Simulation summary

PBEsol+SOC run on C1 N1 Na1 S1 (space group Pnma, #62), chlorine incorporated on the sulfur sublattice, 1 in 8 finished: M_tot per cell = 1.004 μ_B, largest atomic spin magnetic moment = 0.325 μ_B, maximum on-site orbital magnetic moment (absolute value) = 0.006 μ_B
r²SCAN-L run on Hf1 Ru4 Zr5 (space group P4/mmm, #123) finished: near-Fermi-level density of states (DOS, window half-width ≈ 0.4 eV) = 0.603 states/eV per atom
r2SCAN run on chalcopyrite CuBSe2 (space group I-42d), Ge substituting for Cu, 1 in 10 finished: lattice parameter a = 5.397 Å, c lattice constant = 9.484 Å, avg. dopant–NN distance (4 neighbors) = 2.624 Å, ΔV_atom/V_atom = 2.176 %
optB88-vdW run on Ag1 Ca6 Pd5 (space group Cmmm, #65) finished: near-Fermi-level density of states (DOS, window half-width ≈ 0.4 eV) = 0.343 states/eV per atom
HSE12s run on In4 K8 O15 P1 Sc4 (space group Cm, #8) finished: computed largest energy gap near the Fermi level = 1.823 eV, computed energy gap between occupied and unoccupied states = 1.511 eV, largest atomic spin magnetic moment = 0.351 μ_B
HSE06 run on Al2 Ir3 Rh1 W2 (space group I4mm, #107) finished: computed band-gap energy = 0.00 eV
LDA run on Li4ZrTiO6 (space group C2) (remark: doubtful: it includes the strain energy of another functional's geometry) finished: energy relative to the composition-weighted average of Li₂TiO₃ and Li₂ZrO₃ in their C2/c forms = 4.284 meV per atom
r2SCAN run on cubic SrTiO3 (space group Pm-3m), Pd substituting for Ti, 1 in 8 finished: lattice parameter a = 3.914 Å, avg. dopant–NN distance (6 neighbors) = 1.977 Å, ΔV_atom/V_atom = 0.081 %